Simulation summary

| Crystal | Space group | Case | Functional | Remark | Result |
|---|---|---|---|---|---|
| monoclinic Sr3Hg2P4 | C2/m | under biaxial strain of +2% in the (010) plane | PET-OMat-S (machine-learned potential) | - | E_strained − E_unstrained 5.216 meV atom⁻¹; average in-plane stress (tensile positive) 1.589 GPa |
| cubic double perovskite Sr2AlNbO6 | - | under biaxial strain of +0.75% in the (111) plane | r2SCAN+rVV10 | doubtful | directionally averaged hole effective mass (harmonic mean) 1.163 m_0 |
| TaMnPd6 | P4/mmm | - | DFT (LDA) | - | mean atomic volume 14.3 Å³/atom |
| rhombohedral MoPd3 | R-3m | - | RPA@r2SCAN | - | formation energy from the elements -0.09 eV/atom |